Simulation summary

| compound | symmetry | system | method | remark | result |
|---|---|---|---|---|---|
| Y3NiSn5 | P-62m | (10-10) surface, 6.6 Å film | SG4 | doubtful: it includes the strain energy of another functional's geometry | surface energy σ 0.74 J m-2 |
| TiTaSn4 | I4/mcm | Zr substituting for Ta, 1 in 4 | WC | doubtful: it includes the strain energy of another functional's geometry | energy of substitution -0.66 eV |
| Pt7Ag4 | C2/m | - | HSE | - | calculated VBM–CBM gap 0.00 eV |
| α-cristobalite BeF₂ | - | neutral fluorine self-interstitial (Fᵢ), supercell of 48 atoms | BEEF-vdW | - | M_tot per cell 1 Bohr magnetons; max. atomic spin moment ms 0.348 Bohr magnetons |
| CsRbAuP | Ama2 | (010) surface, 11.4 Å film | HSE | - | electron work function 2.13 eV |
| As2 Ca1 Cu2 | #129 | - | WC | - | calculated VBM–CBM gap 0.00 eV |
| 3C-SiC | F-43m | Cu substituting for Si, 1 in 27 | r²SCAN | - | lattice parameter a 4.363 angstrom; mean dopant–neighbour distance over the 4 closest atoms 2.004 angstrom; relative change in mean atomic volume 0.472 % |
| Cd1 Hg1 S2 | #156 | - | PET-OMat-S (machine-learned potential) | - | cell volume per atom 26.6 Å³/atom |
| P2 Sb1 Sn4 | #166 | (101̄1) face, film 10.5 angstroms in thickness | WC | doubtful: it includes the strain energy of another functional's geometry | surface energy σ 0.53 J m-2 |
| Te5 Ti3 | #2 | neutral tellurium vacancy (V_Te) (site 3 of 5), supercell of 32 atoms | GGA-PBEsol | - | density of electronic states g(E) within roughly 0.4 eV on either side of the Fermi level 0.756 states/eV per atom |
| hexagonal ZrO | - | antimony replacing zirconium (Sb_Zr) (6-fold site), 5.56% Sb-doped | GGA-PBEsol | - | density of electronic states g(E) within roughly 0.4 eV on either side of the Fermi level 0.120 states/eV per atom |
| Ag2 Al1 Cu4 | #160 | - | EAM (force field) | - | minimum optical phonon frequency ω_min at the Γ point (imaginary modes negative) 37.40 cm^-1 |
| Au1 Ba2 Cu1 | #225 | (110) face, film 5.5 angstroms in thickness | HSE | doubtful | density of electronic states g(E) within roughly 0.2 eV on either side of the Fermi level 0.711 states/eV per atom |
| Ge2 Ru2 Sr1 | #70 | (010) face, film 7.8 angstroms in thickness | r²SCAN | - | electron work function 4.11 eV |
| Ca2Au6Sb | - | (10-10) film, about 11 Å thick (on the ordered crystal's own axes), with Ag for the outermost Au | HSE | - | density of electronic states g(E) within roughly 0.2 eV on either side of the Fermi level 0.353 states/eV per atom |
| Co1 Hf1 Ir1 Sc1 | #216 | - | PET-OMat-S (machine-learned potential) | - | minimum optical phonon frequency ω_min at the Γ point (imaginary modes negative) 135.7 cm^-1 |
| delafossite PdCoO₂ | #166 | - | r²SCAN | - | density of electronic states g(E) within roughly 0.4 eV on either side of the Fermi level 0.179 states/eV per atom |
| Al4 Cu1 Nb1 Ru4 | #38 | (010) face, film 6.3 angstroms in thickness | HSE | - | electron work function 4.67 eV |
| Ag1 Au2 Cu1 Sn2 | #67 | (010) face, film 6.6 angstroms in thickness | r²SCAN | doubtful | electron work function 4.44 eV |
| Au1 Mn1 Zn2 | #119 | - | GGA-PBEsol | - | density of electronic states g(E) within roughly 0.4 eV on either side of the Fermi level 0.397 states/eV per atom; spin polarization ratio near the Fermi energy -22.34 %; max. atomic spin moment ms 3.575 Bohr magnetons |
| La3 Pd2 Sn4 | #12 | - | GGA-PBEsol | - | minimum optical phonon frequency ω_min at the Γ point (imaginary modes negative) 35.09 cm^-1 |
| Hf1 Se10 Zr1 | #38 | - | SevenNet-l3i5+D3(BJ) (machine-learned potential) | - | ΔHf -0.63 eV per atom |
| Ta2WB6 | R-3m | - | WC | - | density of electronic states g(E) within roughly 0.4 eV on either side of the Fermi level 0.364 states/eV per atom; ΔH_mix relative to TaB₂ (P6/mmm) and WB₂ (P6/mmm) 2.735 meV per atom |
| Cd1 Te3 Zn2 | #36 | (100) face, film 19.7 angstroms in thickness | r²SCAN | - | surface energy σ 0.26 J m-2 |